{"compound": "reaction W((CH3)3CN)2(CH3NCH2)(N(CH3)2)* → W((CH3)3CN)2(N(CH3)2)* + CH3NCH2* on Si-terminated tetragonal WSi2(112)", "method": "harmonic transition-state theory on RPBE//rev-vdW-DF2", "remark": "the barrier may be too low, as DFT didn't follow the whole path", "log10 of the forward rate constant in s⁻¹ (200 °C)": 9.6, "log10 of the forward rate constant in s⁻¹ (300 °C)": 10.3, "log10 of the forward rate constant in s⁻¹ (400 °C)": 10.7}